Computed values

Crystal & Space group & System & Method & Shortest phosphorus-molybdenum distance [Å] & Shortest phosphorus-aluminum distance [Å] & Distance from P to the nearest ideal Al lattice site (vacant) [Å] \\
\hline
Mo$_{3}$Al & Pm$\bar{3}$n & V_Mo–P complex, P coordination: 11 Mo + 1 Al, one Al atom shifted from Al site to Mo site & DFT (r2SCAN) & 2.69 & 2.82 & 0.03 \\